DFT results

Q: What does PET-OMat-S (machine-learned potential) give for triclinic Pd5Se [P-1]?
A: The volume is 16 Å^3/atom.

Task: estimate the r²SCAN result for orthorhombic ordered MgS0.2Se0.8 [Immm].
Answer: volume 20 Å^3/atom

Task: estimate the PET-MAD-S 1.6 (machine-learned potential) result for orthorhombic BaRhIrSn2 [F222].
Answer: volume 24 Å^3/atom

Q: What does r²SCAN give for orthorhombic Sr2Ga3 [Fdd2]?
A: The volume is 26 Å^3/atom.